wurtzite cadmium(II) selenide, Mg$_{\mathrm{Cd}}$
functional: DD-RSH-CAM
nearest-neighbour distance d$_{NN}$ of Mg (neighbour: Se), charge 0: 2.56 Å
Mg displacement from the ideal lattice site, charge state 0: 0.01 Å